Calculated properties

crystal; symmetry; case; method; remark; result
Mo3Au2; I4/mmm, no. 139; -; r2SCAN meta-GGA; without LO-TO splitting; highest zone-center phonon 270 cm-1
HfCu; Pmma; on the lattice of HfPd; HSE06 hybrid DFT; -; calculated band gap 0.00 eV
SiWO5; Amm2, no. 38; -; DFT (PBEsol); -; formation energy -2.14 eV/atom
YNiAuZn; R3m; on the lattice of YNiCuZn; r2SCAN meta-GGA; without LO-TO splitting; highest zone-center phonon 257 cm-1
ordered AlP0.75As0.25; P-4m2, no. 115; under uniaxial strain of +1.6% in the [100] direction; r2SCAN meta-GGA; -; "lattice constant c 10.96 Å; density 2.698 g/cm³; mean distance to the nearest neighbour 2.387 Å; shortest distance from Al to its first shell of neighbours 2.377 Å; longest distance from Al to its first shell of neighbours 2.445 Å; mean transverse strain -0.399 %"
InGa6As5Sb2; Imm2; -2% biaxial strain in the (001) plane; r2SCAN meta-GGA; -; lowest optical phonon at the zone centre (negative if imaginary) 31.96 cm⁻¹
MgZr2In3; P4/mmm, no. 123; -; optB86b-vdW; -; density of states within about 0.4 eV of the Fermi level 0.591 states/eV per atom
Ce2Rh; R-3m, no. 166; -; DFT (PBEsol); -; "density of states within about 0.2 eV of the Fermi level 2.483 states/eV per atom; mean Fermi velocity 1.525 10⁵ m/s; elastic constant C11 93.14 GPa; elastic constant C12 85.59 GPa; elastic constant C13 64.43 GPa; elastic constant C33 152.5 GPa"
As4Se3 (tetraarsenic triselenide); R-3m, no. 166; -; vdW-DF-cx; doubtful: it includes the strain energy of another functional's geometry; formation energy -0.08 eV/atom
Cs2ThI2Br4; C2/m, no. 12; -; DFT (PBEsol); -; "transverse speed of sound in a polycrystal 0.780 km/s; elastic Debye temperature 76.07 K"
Ca2AuNi2; Immm, no. 71; cell parameters taken from Ca2RhNi2; TM; -; density of states within about 0.2 eV of the Fermi level 0.569 states/eV per atom
Pt3Cd; R-3m; -; DFT-LDA; -; volume 15.5 Å³/atom
Cr3Si-type Nb3Pt; -; -; WC; -; density of states within about 0.4 eV of the Fermi level 1.109 states/eV per atom
Sc3TaO; Pm-3m, no. 221; -; r2SCAN meta-GGA; -; "electron-phonon coupling constant λ 1.120; electrons' mean free path at 300 K 1.526 nm"
TiNiCuAl; P6_3mc, no. 186; -; PET-OMat-S (machine-learned potential); -; "shear modulus (Hill average) 60.09 GPa; Young's modulus (Hill average) 157.5 GPa; elastic constant C11 232.1 GPa; elastic constant C12 103.7 GPa; elastic constant C13 82.10 GPa; elastic constant C33 244.7 GPa"
PbB2ZrS6; R-3, no. 148; -; DFT-LDA; -; electron effective mass 0.34 m_e
GaAlB2N4; R3m; -; PET-OMAD-S (machine-learned potential); -; bulk modulus 249 GPa
Ir5Al3; Cmmm, no. 65; -; r²SCAN+SOC; doubtful: it includes the strain energy of another functional's geometry; formation energy -0.62 eV/atom
Cd5PbS4Se2; P3m1, no. 156; -; PET-OMAD-S+D3(BJ) (machine-learned potential); -; formation energy -0.53 eV/atom
Ti2CSi; Pmn2_1, no. 31; -; MS1; -; volume 12.4 Å³/atom
LaSeO3F; P-1, no. 2; -; r²SCAN+D4; -; calculated band gap 4.63 eV
Zr2PdAs3; P-4m2; -; r2SCAN meta-GGA; without LO-TO splitting; highest zone-center phonon 229 cm-1
CaMo2O4; I4_1/amd, no. 141; under uniaxial strain of +1.2% in the [100] direction; r²SCANh; -; calculated band gap 2.01 eV
AgGaBr4; C2, no. 5; -; r2SCAN meta-GGA; -; highest zone-centre vibration of the computed cell 276.7 cm⁻¹
Zr3S4Te2; P3m1, no. 156; -; DFT-LDA; without LO-TO splitting; highest zone-center phonon 334 cm-1
MgBeZn2Te4; R3m, no. 160; -2.4% (10-10) biaxial strain, out-of-plane dimension fixed; r²SCAN+D4; -; "energy relative to the unstrained cell 12.57 meV/atom; mean in-plane stress, positive in tension -3.158 GPa"
Pt4Ta3Nb; I4/mmm; -; PET-MAD-S 1.6 (machine-learned potential); -; bulk modulus 230 GPa
ZrCuGaAl; Pmmm; -; PET-OMAD-S (machine-learned potential); -; lowest optical phonon at the zone centre (negative if imaginary) 83.09 cm⁻¹
Cd5ZnTe4Se2; Cm; -; PET-OMat-S (machine-learned potential); -; elastic Debye temperature 170.8 K
PdNi4; I4/m, no. 87; -; r2SCAN meta-GGA; -; "density of states within about 0.4 eV of the Fermi level 1.182 states/eV per atom; spin polarisation near the Fermi level -75.09 %; highest zone-centre vibration of the computed cell 273.0 cm⁻¹; largest spin moment on one atom 0.831 μB"
L12 Pd3Sn; Pm-3m; +3% biaxial strain in the (110) plane; rSCAN; -; "energy relative to the unstrained cell 22.13 meV/atom; mean in-plane stress, positive in tension 7.357 GPa"
Pb2Hg2ZnS5; I-4m2; -; r2SCAN meta-GGA; -; volume 27.8 Å³/atom